Calculated properties

LaCuF6 (R-3m) by LDA+U (remark: doubtful) -> hole mass (harmonic mean over directions) 2.533 m_e
TaW$_{3}$Se$_{7}$Te (P3m1) by rVV10 -> density of states within about 0.4 eV of the Fermi level 0.274 states/eV per atom
Ca$_{3}$Ag$_{3}$AsP$_{2}$ (P$\bar{6}$) by PET-MAD-S 1.6 (machine-learned potential) (remark: without LO-TO splitting) -> highest zone-center phonon frequency 251 cm⁻¹
Sr$_{2}$Li$_{2}$TiSe$_{5}$ (C2/m) by SevenNet-l3i5 (machine-learned potential) -> formation energy -1.49 eV per atom
PtPd$_{2}$Cu$_{6}$ (C2/m) by HSE12 -> density of states within about 0.2 eV of the Fermi level 0.198 states/eV per atom
LaAg$_{5}$Se$_{4}$ (C2/m), under biaxial strain of -0.8% in the (100) plane by SG4 -> calculated band gap 0.00 eV
VPt$_{2}$SSe$_{5}$ (Cm) by optB88-vdW -> density of states within about 0.2 eV of the Fermi level 0.285 states/eV per atom, spin polarisation near the Fermi level 67.30 %, largest spin moment on one atom 1.194 μB
FrAgSnCl2F4 (C2), +1.6% biaxial strain in the (001) plane by r2SCAN+rVV10 (remark: doubtful) -> hole mass (harmonic mean over directions) 6.094 m_e
Ti2Rh2MgZn (C2/m) by DFT (r2SCAN) -> volume 15.5 Å³ per atom
InCuFe2Te4 (I-42m) by DFT (PBEsol) -> formation energy 0.03 eV per atom
bcc Fe (Im-3m), -0.8% uniaxial strain along [111] by DFT (LDA) -> net magnetic moment 2.01 μB per atom [measured: unstrained Fe (α, bcc, Im-3m): saturation moment per atom 2.216 μB]
BaPbSn$_{2}$O$_{6}$ (Pmm2), under biaxial strain of -3% in the (010) plane by DFT (r2SCAN) -> volume 13.4 Å³ per atom
Pt2VS6 (C2/m), on the lattice of Pt2TaS6 by r2SCAN-L -> net magnetic moment 0.11 μB per atom
Al$_{5}$WCo$_{4}$ (P4/mmm) by DFT (r2SCAN) -> bulk modulus 200 GPa
Zn3SSeTe (Imm2), -1.5% uniaxial strain along [010] by DFT (r2SCAN) -> mean electron effective mass 0.14 electron masses
BaMoO4 (I41/amd) by hybrid DFT (HSE06) -> formation energy -2.61 eV per atom [measured: BaMoO4 (I41/a): formation enthalpy -373.8 kcal/mol (298 K)]
Ir$_{5}$Ni (Amm2), under 4 GPa pressure by DFT (PBEsol) -> volume 13.5 Å³ per atom
NaBaCdP (P4/nmm) by hybrid DFT (HSE06) -> formation energy -0.37 eV per atom
CSe$_{2}$ (P4$_{2}$/mnm), under 3 GPa pressure by HSEsol -> calculated smallest direct gap 2.259 eV
Ba$_{2}$Fe$_{3}$O$_{5}$ (Immm) by DFT (r2SCAN) -> density 6.125 g/cm³, mean distance to the nearest neighbour 2.161 Å, lattice constant a 3.669 Å, lattice constant b 4.134 Å, lattice constant c 18.67 Å, mean distance from the Fe site to its first shell of neighbours 2.065 Å
Nb$_{2}$AlW$_{12}$ (I4/m), shear strain of +3% between the [110] and [001] directions by DFT (PBEsol) -> density of states within about 0.4 eV of the Fermi level 0.561 states/eV per atom, energy relative to the unstrained cell 5.441 meV/atom, shear stress 3.676 GPa
V$_{5}$Se$_{2}$ (I4/mmm) by HSE12 -> calculated band gap 0.00 eV
Nb$_{2}$Co$_{2}$GeSi (Pmc2$_{1}$), under 12 GPa pressure by DFT (PBEsol) -> calculated band gap 0.00 eV
La$_{3}$Fe$_{2}$Ge$_{4}$ (C2/m), shear strain of +1.2% between the [100] and [010] directions by DFT (PBEsol) -> net magnetic moment 0.08 μB per atom